Crystal  System  Method  Remark  ¹⁷O Fermi contact term [MHz]  ¹⁷O HFC tensor principal value of least magnitude [MHz]  Intermediate-magnitude principal value of the ¹⁷O hyperfine tensor [MHz]  Principal ¹⁷O hyperfine coupling constant of largest magnitude [MHz]
amorphous InGaZnO4 of low density (5.24 g/cm³)  O atom (neighbours Ga at 1.89 Å (which has 3 O), Zn at 1.97 Å (4 O), In at 2.04 Å (5 O); 3.16 Å from the defect) at an O vacancy (charge +1; the missing O was bonded to 2 Ga and 1 Zn; nearest metals Zn at 1.8 Å, Ga at 1.8 Å, Ga at 2.8 Å, Ga at 3.7 Å and In at 3.9 Å)  LAK on r2SCAN geometries  not checked against measurements; a learned potential made the glass; this form is never the stable one in HSE06  -40.9  -29.8  -30.0  -62.8